A Mg-for-Ti substitution in MgAgAs-type TiPtGe (1-in-8 replacement) was studied in HSE06, where its theoretical widest gap in the density of states around EF equals 1.206 eV and its theoretical gap between the highest occupied and lowest unoccupied levels equals 0.000 eV.
The (11-20) surface of Zr2WVC4 (R3m) (4.7 Å film) was studied in PBEsol, where its surface energy equals 3.2 J m⁻².